First-principles data

At the r2SCAN ΔSCF on r2SCAN+rVV10 geometries level, a Hf atom (in C6H20HfN3O3Zr; bonded to 2 O and 3 N) of the adsorbed product of the step Zr-O-H* + Hf(NMe2)4 → Zr-O-Hf(NMe2)3* + HNMe2 (earlier: ZrCl4 binds at O-H and loses Cl as HCl, then H2O replaces the grafted group's Cl with OH, releasing HCl (three times)) on OH-terminated α-cristobalite SiO2(101) bearing 4.9 single Si–OH groups per square nanometer (adsorption density 0.61 nm⁻²) (remark: its lab check passed, but had no case like this; its calibration, in a metal, may not carry over; the product may have lower forms; less sure for a transition metal in a compound) shows a core-level Hf 4f7/2 binding energy (from the vacuum level of the adsorbate-free surface, calibrated to one measured line) of 20.80 eV.
At the r2SCAN ΔSCF on r2SCAN+rVV10 geometries level, a surface Hf atom (bonded to 7 O; 1.6 Å below the adsorbate-free surface's top heavy atom) beside intact adsorbed NMe3 on hydroxylated (-111) face of monoclinic-phase HfO2 bearing 2.3 terminal and 2.3 bridging OH groups per square nanometer (adsorption density 0.76 nm⁻²) (remark: its lab check passed, but had no case like this; its calibration, in a metal, may not carry over; less sure for a transition metal in a compound) shows a core-level Hf 4f7/2 binding energy (from the vacuum level of the adsorbate-free surface, calibrated to one measured line) of 21.63 eV.